{"formula": "ordered Sn0.3125Ge0.3125Si0.375", "sg": "P3m1", "case": "Sb on the Ge site (site 5 of 5), 1 in 15", "xc": "PBEsol", "substitution energy E_sub [eV]": 0.54}
{"formula": "MnGa2S3Te", "sg": "P1", "case": "Ti substituting for Ga (site 1 of 2), 1 in 10", "xc": "r2SCAN", "substitution energy E_sub [eV]": -0.87}
{"formula": "beta-ditantalum nitride", "case": "Sr on the Ta site, 1 in 18", "xc": "LDA", "remark": "doubtful: it includes the strain energy of another functional's geometry", "substitution energy E_sub [eV]": 3.33}
{"formula": "Al1 Cs1 Te2", "sg": "C2", "case": "Sb on the Te site (4-fold site), 1 in 16", "xc": "LDA", "remark": "doubtful: it includes the strain energy of another functional's geometry", "substitution energy E_sub [eV]": 1.65}
{"formula": "Al2 F2 K2 O3", "sg": "C2/m", "case": "P on the O site (4-fold site), 1 in 12", "xc": "PBEsol", "substitution energy E_sub [eV]": 6.53}
{"formula": "Al1 Au2 Zn2", "sg": "P2/c", "case": "Si on the Al site, 1 in 6", "xc": "HSE06", "substitution energy E_sub [eV]": 1.15}
{"formula": "ordered In0.5Ga0.5Se", "sg": "Pmma", "case": "Tl on the In site, 1 in 8", "xc": "PBEsol+D3(BJ)", "remark": "doubtful: it includes the strain energy of another functional's geometry", "substitution energy E_sub [eV]": 0.63}
{"formula": "S4 Te3 Zn7", "sg": "R3m", "case": "Se on the Te site (site 1 of 3), 1 in 9", "xc": "MACE-MPA-0 (machine-learned potential)", "substitution energy E_sub [eV]": -0.70}
{"formula": "Pt1 Si1 Zr1", "sg": "P31m", "case": "Sn on the Si site (next to 3 Pt and 6 Zr), 1 in 9", "xc": "HSE06", "remark": "doubtful: it includes the strain energy of another functional's geometry", "substitution energy E_sub [eV]": 1.67}
{"formula": "Ca1 Ga2 Mg5", "sg": "Immm", "case": "Si on the Ga site, 1 in 6", "xc": "PET-MAD-S 1.6 (machine-learned potential)", "substitution energy E_sub [eV]": 0.16}
{"formula": "NaCl-type gallium(II) telluride", "case": "In on the Ga site, 1 in 27", "xc": "SevenNet-l3i5 (machine-learned potential)", "substitution energy E_sub [eV]": -0.17}
{"formula": "famatinite Cu3SbS4", "sg": "I-42m", "case": "Na on the Cu site (site 1 of 2), 1 in 12", "xc": "LDA", "remark": "doubtful: it includes the strain energy of another functional's geometry", "substitution energy E_sub [eV]": -0.90}